DFT results

compound & space group & system & functional & result \\
\hline
GaIn$_3$N$_4$ & C2/m, No. 12 & +0.8% biaxial strain in the (001) plane & PBEsol & maximum first-shell bond length around gallium 2.311 Å; strain perpendicular to the (001) plane -0.559 % \\
Ga$_6$AsSb$_5$ & Cm, No. 8 & -0.5% biaxial strain in the (001) plane & r2SCAN & maximum first-shell bond length around gallium 2.672 Å; strain perpendicular to the (001) plane 0.249 % \\
Ga3Nb3N8 & Pm & +2% biaxial strain in the (100) plane & PBE & maximum first-shell bond length around gallium 2.013 Å; strain perpendicular to the (100) plane -2.065 % \\
Ga$_2$AlN$_3$ & Imm2, No. 44 & +0.5% biaxial strain in the (001) plane & PBEsol & maximum first-shell bond length around gallium 1.958 Å; strain perpendicular to the (001) plane -0.554 % \\
BaCaGa$_{4}$O$_{8}$ & Imm2 & - & PBEsol & maximum first-shell bond length around gallium 1.852 Å \\
Ga$_3$InO$_6$ & Cm, No. 8 & -1% biaxial strain in the (010) plane & PBE & maximum first-shell bond length around gallium 2.142 Å; strain perpendicular to the (010) plane 0.632 % \\
ordered In0.75Ga0.125Al0.125N & Pm & under 6 GPa pressure & PBE & maximum first-shell bond length around gallium 2.102 Å; (V − V$_0$)/V$_0$ -4.074 % \\
AlGaNP & Pmm2, No. 25 & +1% biaxial strain in the (001) plane & PBEsol & maximum first-shell bond length around gallium 2.275 Å; strain perpendicular to the (001) plane -1.149 % \\
AlGa$_3$O$_6$ & Cm, No. 8 & +2% uniaxial strain along [010] & PBEsol & maximum first-shell bond length around gallium 2.092 Å; mean transverse normal strain -0.501 % \\
AlGa$_2$AsSb$_2$ & Imm2, No. 44 & - & r2SCAN & maximum first-shell bond length around gallium 2.632 Å \\
AlGaO$_3$ & Cm, No. 8 & at 10 GPa & PBE & maximum first-shell bond length around gallium 2.031 Å; (V − V$_0$)/V$_0$ -5.266 % \\
AlGa$_3$As$_4$ & Cm, No. 8 & -3% biaxial strain in the (010) plane & LDA & maximum first-shell bond length around gallium 2.425 Å; strain perpendicular to the (010) plane 2.257 % \\